{"formula": "LiZrTiTaC2S2", "sg": "R3m, No. 160", "xc": "DFT (r2SCAN)", "atomic volume [Å3/atom]": 13.6}
{"formula": "CoIr6Al", "sg": "P4/mmm, No. 123", "case": "(112) facet", "xc": "DFT (r2SCAN)", "remark": "on (112), O next to Al, H to Ir", "kinetic barrier to dissociative adsorption of H2O gas with the r2SCAN meta-GGA [eV]": 0.05, "kinetic barrier to dissociation of surface-bound H2O with the r2SCAN meta-GGA [eV]": 0.58, "transition-state energy ETS for dissociative adsorption of H2O (r²SCAN) [eV]": 0.05}
{"formula": "MgSnAs2", "sg": "P-4m2, No. 115", "xc": "QSGW", "minimum direct band gap (QSGW) [eV]": 1.05}
{"formula": "Ni5Mn2O8", "sg": "Immm", "case": "(110) surface", "xc": "DFT (r2SCAN)", "surface energy [J/m2]": 1.02}
{"formula": "NiMnF8", "sg": "P2/c, No. 13", "xc": "r2SCAN+rVV10", "bulk modulus B0 [GPa]": 45}
{"formula": "KTaMoO6", "sg": "Cc, No. 9", "xc": "DFT (r2SCAN)", "electron self-trapping energy [eV]": 1.17, "electron polaron level below the CBM [eV]": 2.54, "electron self-trapping energy at a metal or metalloid site [eV]": 1.17}
{"formula": "Ga2Ti2O7", "sg": "P21/c, No. 14", "xc": "DFT (r2SCAN)", "atomic volume [Å3/atom]": 12.5}
{"formula": "AgCu2TaTe2S2", "sg": "Cmm2", "xc": "DFT (r2SCAN)", "magnetic moment per atom [μ_B/atom]": 0.00}